crystal & space group & system & theory & remark & spin-summed Fermi surface area [Å⁻²] & average carrier speed at the Fermi level [×10⁵ m/s] & DOS at E_F [states/(eV atom)] \\
\hline
InMgLi2 & Fm-3m & - & GGA-PBEsol & not checked against measurements & 27.0 & 10.1 & 0.307 \\
face-centered cubic elemental lead & - & - & RPBE & not checked against measurements; the lattice has imaginary phonons at 295 K in one or more functionals & 34.9 & 13.5 & 0.546 \\
ThCr2Si2-type Ir2YSi2 & - & - & r2SCAN meta-GGA & not checked against measurements & 18.1 & 6.89 & 0.380 \\
AlAg2Li & Fm-3m & - & r2SCAN + spin-orbit coupling & not checked against measurements & 34.7 & 13.0 & 0.260 \\
D022 VNi3 & I4/mmm & - & RPBE & not checked against measurements & 24.9 & 3.36 & 0.627 \\
V3PN & Cmcm & - & TASK & not checked against measurements & 26.5 & 3.30 & 0.604 \\
C15 Mo2Hf & - & - & HSE06 hybrid DFT & not checked against measurements & 23.7 & 7.59 & 0.386 \\
Mo3Ir & Pm-3n & - & r2SCAN + spin-orbit coupling & not checked against measurements; the lattice has imaginary phonons at 295 K in one or more functionals & 27.6 & 3.31 & 0.989 \\
YNi2Si2 & I4/mmm & - & GGA-PBEsol & not checked against measurements & 30.5 & 5.16 & 0.675 \\
NiLuC2 & Amm2 & - & RPBE & not checked against measurements; the lattice has imaginary phonons at 295 K in one or more functionals & 14.5 & 4.55 & 0.256 \\
Zr3Al & Pm-3m & - & r2SCAN + spin-orbit coupling & not checked against measurements & 20.9 & 4.15 & 0.676 \\
Ru2Si & Pnma & - & TASK & not checked against measurements & 24.9 & 3.52 & 0.696 \\
AuCu3-type Ga3Sc & - & - & HSE06 hybrid DFT & not checked against measurements & 32.9 & 10.4 & 0.391 \\
C15 YAl2 & - & - & r2SCAN + spin-orbit coupling & not checked against measurements & 17.5 & 4.97 & 0.578 \\
hexagonal WC & P-6m2 & - & TASK & not checked against measurements & 10.3 & 5.93 & 0.124 \\
Ni4YSi & Cmmm & in the setting with a < b & RPBE & not checked against measurements & 26.4 & 4.14 & 0.633 \\
ZrSi2 & Cmcm & - & r2SCAN + spin-orbit coupling & not checked against measurements & 12.6 & 6.84 & 0.206 \\
Al3Ni & Pnma & - & r2SCAN meta-GGA & not checked against measurements & 20.1 & 7.63 & 0.271 \\
V & Im-3m & - & GGA-PBEsol & not checked against measurements & 90.6 & 4.88 & 1.71 \\
tetragonal pentamolybdenum trisilicide & I4/mcm & - & LAK & not checked against measurements & 18.8 & 3.99 & 0.453 \\
L12 In3Y & - & - & GGA-PBEsol & not checked against measurements & 27.6 & 9.25 & 0.507 \\
Heusler AlVNi2 & - & - & LAK & not checked against measurements; the lattice has imaginary phonons at 295 K in one or more functionals & 27.5 & 2.95 & 0.711 \\
L11 PtCu & R-3m & - & TASK & not checked against measurements & 36.9 & 9.20 & 0.350 \\
Pd2Si & P-62m & - & LAK & not checked against measurements & 16.7 & 7.89 & 0.192 \\
Al3Cu2 & P-3m1 & - & LAK & not checked against measurements & 21.8 & 11.1 & 0.186 \\
titanium aluminium carbide 312 & P63/mmc & - & r2SCAN meta-GGA & not checked against measurements & 15.2 & 4.49 & 0.293 \\
dinickel silicide & Pnma & - & TASK & not checked against measurements & 27.0 & 4.83 & 0.476 \\
LaOs2Si2 & I4/mmm & - & HSE06 hybrid DFT & not checked against measurements & 18.3 & 6.98 & 0.330 \\
NiSc & Pm-3m & - & TASK & not checked against measurements & 42.6 & 6.86 & 0.607 \\
Pt2Mo & Immm & - & r2SCAN + spin-orbit coupling & not checked against measurements; the lattice has imaginary phonons at 295 K in one or more functionals & 34.1 & 5.88 & 0.613 \\
delta-SnAu & - & - & TASK & not checked against measurements & 27.6 & 13.5 & 0.302 \\
CrB-type VB & Cmcm & - & TASK & not checked against measurements & 22.7 & 4.90 & 0.270 \\